Computed values

TaCu₂KSe₄ (Pm, No. 6), neutral O interstitial, supercell size: 32 atoms by r2SCAN => maximum displacement of a host atom from its unrelaxed position 0.871 Å
LiBa2AlS4 (P21/m), (100) surface, 13.7 Å film by PBEsol => CBM depth below vacuum 3.4 eV
AuRuLa₄ (100) surface (C2/c, No. 15), thickness t = 8.3 Å by r2SCAN => surface energy per unit area 0.8 J m-2
AlIn₂N₂As (Imm2, No. 44), neutral Al vacancy, 30-atom cell, chemical potentials of the pure elements by r2SCAN => formation energy E_f 4.6 eV
Pb₇SeTe₆ (I4/mmm, No. 139), neutral Pb vacancy (site 2 of 4), 28-atom cell, chemical potentials of the pure elements by HSE06 (remark: doubtful: it includes the strain energy of another functional's geometry) => formation energy E_f 1.7 eV
Ga₂Ba₃Si₄ (C2/m, No. 12) by LDA => electronic DOS in a window of about ±0.2 eV centered on the Fermi energy 0.455 states/eV per atom
Sr2Ga2Al (C2/m), (010) surface, 9.2 Å film by WC => electronic DOS in a window of about ±0.2 eV centered on the Fermi energy 0.679 states/eV per atom
Al₈Mo₂W (100) surface (C2/m, No. 12), thickness t = 9.0 Å by HSE06 => electronic DOS in a window of about ±0.2 eV centered on the Fermi energy 0.345 states/eV per atom
Cd2HgZn2Te5 (Cm), neutral Zn vacancy (site 1 of 2), 30-atom cell, from the pure elements by r2SCAN => formation energy E_f 2.4 eV
In₂PdSc (001) surface (Cmcm, No. 63), thickness t = 7.3 Å by r2SCAN => ⟨d_NN⟩ 2.793 Å, slab thickness d between the centres of the outermost atoms 6.290 Å, shortest interatomic distance d_min 2.727 Å
Na3LuCl6 (R3), neutral Cl vacancy (site 1 of 2), 30-atom cell, from the pure elements by r2SCAN => formation energy E_f 4.9 eV
Ti₅Ge₃ (P6₃/mcm, No. 193), Cu incorporated on the Ge sublattice, site fraction 1/12 by r2SCAN+rVV10 => electronic DOS in a window of about ±0.4 eV centered on the Fermi energy 0.684 states/eV per atom
Mg₂CaP₂O₈ (P3̄, No. 147) by MACE-MPA-0 (machine-learned potential) => heat of formation -2.9 eV per atom
ZrHf₅C₄N₂ (P3m1, No. 156), neutral C vacancy (site 3 of 4), supercell size: 48 atoms by PBEsol => electronic DOS in a window of about ±0.4 eV centered on the Fermi energy 0.216 states/eV per atom
Pb₂NiPtO₆ (R3, No. 146), neutral Pt vacancy, 40-atom cell, chemical potentials of the pure elements by HSE06 (remark: not the ground state; doubtful: it includes the strain energy of another functional's geometry) => formation energy E_f 2.3 eV
Ir4Al (I4/m) by SevenNet-l3i5 (machine-learned potential) => frequency of the lowest Γ-point optical mode (negative values denote imaginary frequencies) 112.6 cm^-1
Ni₂Zr₂Sb, (100) thin film, ca. 10 Å thick, in the ordered crystal's own setting, outermost Ni sites occupied by Co by HSE06 => calculated band gap E_g 0.0 eV
ZnIn2S4 (P63mc), sheet, 2 layers by HSE06 (remark: doubtful: the k-points may have missed a band edge, or a crossing of bands) => CBM depth below vacuum 7.1 eV
PtTa (110) surface (P4/mmm, No. 123), thickness t = 9.9 Å by r2SCAN+SOC => electronic DOS in a window of about ±0.2 eV centered on the Fermi energy 0.686 states/eV per atom
RuSr₂LiO₆ (Fm3̄m, No. 225), neutral Li vacancy, supercell size: 40 atoms by r2SCAN => electronic DOS in a window of about ±0.4 eV centered on the Fermi energy 0.441 states/eV per atom
YAgSe2 (P-421m) by PBEsol => mean atomic volume 23 A^3/atom
Pd₂HfSr (P4/mmm, No. 123) by r2SCAN => cell length a 3.405 Å, unit-cell parameter c 7.473 Å
SnHgCu₂Te₄ (I4̄2m, No. 121), vanadium incorporated on the Hg sublattice, site fraction 1/4 by PBEsol (remark: doubtful: the moment doesn't fit the electron count, so bands are partly filled on this k-mesh) => calculated gap between the highest occupied and lowest unoccupied levels 0.000 eV
Mo₃Nb (Fm3̄m, No. 225) by r2SCAN => cell length a 6.368 Å
Au₂Sr₄N (100) surface (I4/mmm, No. 139), thickness t = 12.6 Å by HSE06 => electronic DOS in a window of about ±0.2 eV centered on the Fermi energy 0.417 states/eV per atom
ZrHf₄S₉Te (P3m1, No. 156), neutral Hf vacancy (site 1 of 4), supercell size: 45 atoms by r2SCAN+rVV10+SOC => electronic DOS in a window of about ±0.4 eV centered on the Fermi energy 0.052 states/eV per atom
Al₃PdSr₃Ge₂ (P6̄2m, No. 189) by r2SCAN => heat of formation -0.6 eV per atom
KBr₃ (R3̄m, No. 166) by PET-MAD-S 1.6+D3(BJ) (machine-learned potential) => mean atomic volume 45 A^3/atom
VRu4Ge3 (I4/mmm), (100) surface, 8.4 Å film by r2SCAN => ⟨d_NN⟩ 2.486 Å, slab thickness d between the centres of the outermost atoms 6.903 Å, shortest interatomic distance d_min 2.434 Å
GaZnHf₄ (101) surface (P4/mcc, No. 124), thickness t = 4.0 Å by rev-vdW-DF2 (remark: doubtful: it includes the strain energy of another functional's geometry) => surface energy per unit area 2.0 J m-2
Sn₃Ca₁₂SiO₄ (Im3̄m, No. 229) by PBEsol => heat of formation -1.7 eV per atom
Bi₃ScS₆ (010) surface (P2₁/m, No. 11), thickness t = 7.7 Å by optPBE-vdW => valence band maximum below the vacuum level 5.7 eV